When 4H-Ge (P6_3/mmc, hexagonal) is calculated with DFT-r2SCAN, the lowest q = 0 optical phonon frequency ν_opt (minus sign if imaginary) is 51.84 cm^-1.
We ran mBJ on w-BN (P63mc) (-0.75% biaxial strain in the (0001) plane) and found that its CBM effective mass is 0.44 m0.
We ran DFT-PBEsol on TiNbC2 (P4/mmm, tetragonal) and found that its formation energy from the elements is -0.81 eV per atom.
We ran MACE-MPA-0 (machine-learned potential) on ZnSiCl6 (R-3, rhombohedral) and found that its elastic constant C44 is 8.87 GPa, its ν_H is 0.315, its aggregate compressional wave velocity V_P is 3.633 km/s, its polycrystalline shear wave velocity is 1.886 km/s and its Debye temperature from elastic constants is 224.3 K.
When CdZnO2 (P3m1, trigonal) is calculated with PET-OMat-S+D3(BJ) (machine-learned potential), the VRH shear modulus G is 24.76 GPa, the polycrystalline Young's modulus (Hill) is 69.08 GPa, the elastic constant C11 is 137.8 GPa, the elastic constant C12 is 85.59 GPa, the elastic constant C13 is 91.34 GPa and the elastic constant C33 is 186.9 GPa.
We ran DFT-r2SCAN on MgCo2O3 (P3m1, trigonal) (under an applied pressure of 16 GPa) and found that its largest local spin magnetic moment μ_spin is 2.544 μ_B.
We ran PET-OMat-S (machine-learned potential) on TiV3O6 (R3, rhombohedral) and found that its volume per atom is 10.8 Å³/atom.
We ran DFT-r2SCAN on MgZnSiO4 (C2/m, monoclinic) (-2% uniaxial deformation along [010]) and found that its cell length a is 10.42 Å, its b lattice parameter is 5.825 Å, its c-axis length is 4.814 Å, its ρ is 4.133 g/cm³, its average nearest-neighbor distance is 1.765 Å and its minimum first-shell distance around O is 1.616 Å.
When MgNiF4 (Cmmm, orthorhombic) is calculated with DFT-PBEsol, the volume per atom is 10.9 Å³/atom.
We ran revPBE on Hf2ZrTiO8 (Pmm2, orthorhombic) (remark: doubtful: it includes the strain energy of another functional's geometry) and found that its formation energy from the elements is -3.04 eV per atom.
We ran DFT (LDA) on a sheet of WMoS3Se and found that its calculated minimum direct band gap is 1.659 eV.
We ran EAM (force field) on WMoAl10 (P312, trigonal) and found that its K_0 is 69 GPa.
When Y2InGaO6 (P-6m2) (+2% uniaxial strain along [11-20]) is calculated with PBE0@PBE, the calculated minimum direct band gap is 4.974 eV.
When WMoO5 (I4mm, tetragonal) is calculated with DFT-PBEsol, the average DOS within approximately ±0.2 eV of the Fermi level is 0.398 states/eV per atom.
When Si6GeSn5 (P3m1) (-3% biaxial strain in the (0001) plane, other dimensions held) is calculated with PET-OMat-S+D3(BJ) (machine-learned potential), the strain-induced change in total energy is 20.57 meV per atom and the average of the two in-plane principal stresses (tension taken as positive) is -4.596 GPa.
We ran DFT (LDA) on Pb2HfTiO6 (P4mm, tetragonal) (remark: doubtful: it includes the strain energy of another functional's geometry) and found that its formation energy from the elements is -2.77 eV per atom.
We ran EAM (force field) on TiTa (Cmmm) (+0.5% biaxial strain in the (010) plane) and found that its volume per atom is 18.0 Å³/atom.
We ran DFT-PBE on MnNiZn2Te4 (Pmm2, orthorhombic) ((001) in-plane biaxial strain of +2%, no out-of-plane cell relaxation) (remark: doubtful: the k-mesh, or the interpolation on it, may be too coarse) and found that its total magnetic moment per atom is 0.41 μB per atom.
When Sr2ScNbO6 (P4/mmm, tetragonal) is calculated with DFT-PBEsol, the formation energy from the elements is -3.19 eV per atom.
When LaRuSi3 (I4mm) is calculated with DFT-PBE, the bulk resistivity × MFP, c direction is 12.46 10⁻¹⁶ Ω m².
When Ti6AlN7 (C2/m, monoclinic) is calculated with SevenNet-0 (machine-learned potential), the K_0 is 294 GPa.
We ran revPBE on TaW2Mo2C5 (P-6m2) (P-6m2 order with 13% unlike pairs) (remark: doubtful: it includes the strain energy of another functional's geometry) and found that its energy difference ΔE with respect to the P3m1 arrangement having 20% dissimilar-atom pairs is -0.279 meV per atom.
We ran PBE+D3(BJ) on GeSSe (C2/m, monoclinic) and found that its lowest q = 0 optical phonon frequency ν_opt (minus sign if imaginary) is 80.94 cm^-1.
When beta-quartz SiO2 is calculated with non-SCC DFTB (tight binding), the total energy with respect to the P3121 structure is 3.51 meV per atom.